Simulation summary

## HfZrZnN (Cmcm)
DFT-r2SCAN results
E$_{form}$: -1.1 eV per atom

## NaZn$_{4}$N$_{3}$ (#166)
DFT-r2SCAN results
E$_{form}$: -0.1 eV per atom

## BaMgH$_{2}$F$_{2}$ (#36)
r2SCAN+rVV10 results
E$_{form}$: -2.3 eV per atom

## Cs$_{4}$LuSc$_{3}$O$_{8}$ (#1)
DFT-r2SCAN results
E$_{form}$: -2.9 eV per atom

## Sn(TeO3)2 (Pc)
DFT-r2SCAN results
E$_{form}$: -1.3 eV per atom

## Pb$_{2}$CdO$_{2}$Cl$_{2}$ (#12)
rev-vdW-DF2 results
E$_{form}$: -1.3 eV per atom

## CuInSnS$_{4}$ thiospinel (#74)
DFT-HSE06 results
E$_{form}$: -0.5 eV per atom

## hafnium indium carbide MAX phase (#194)
DFT-PBEsol results
E$_{form}$: -0.8 eV per atom

## osbornite (titanium mononitride)
DFT-r2SCAN results
E$_{form}$: -1.9 eV per atom
observed: formation enthalpy -338.1 kJ/mol (cubic, 298 K)

## CaZn$_{3}$ (#194)
DFT-PBE results
E$_{form}$: -0.2 eV per atom

## LiLaMo$_{3}$O$_{8}$ (#156)
DFT (LDA) results
E$_{form}$: -2.6 eV per atom

## MgZrNi2Bi2 (Pmn21)
r2SCAN+rVV10 results
E$_{form}$: -0.4 eV per atom

## RbK3Nb3SbO12 (Cm, No. 8)
DFT-r2SCAN results
E$_{form}$: -2.5 eV per atom

## K$_{2}$HfAs$_{2}$O$_{6}$ (#166)
r2SCANh results
E$_{form}$: -2.2 eV per atom

## CaCd2Br6 (P-31m)
r2SCAN+rVV10 results
E$_{form}$: -1.5 eV per atom

## BaTlPb (#156)
DFT-PBEsol results
E$_{form}$: -0.4 eV per atom